DFT results

When Ni incorporated on the Zr sublattice (Ni_Zr) in monoclinic ZrO2 (space group P2_1/c, #14) (net spin 1 μB at charge +1 and 2 μB at charge 0) is calculated with r²SCAN (remark: the same atoms are lower as another defect; the spin is unsure; a lower electronic state was found; such values missed their lab check), the relaxation energy (charge +1, from the geometry of charge 0) is 0.82 eV, the Huang Rhys factor (charge +1, from the geometry of charge 0) is 15, the effective phonon energy (charge +1, along the +1/0 configuration coordinate) is 45 meV, the relaxation energy (charge 0, from the geometry of charge +1) is 0.96 eV, the Huang Rhys factor (charge 0, from the geometry of charge +1) is 20 and the effective phonon energy (charge 0, along the +1/0 configuration coordinate) is 42 meV.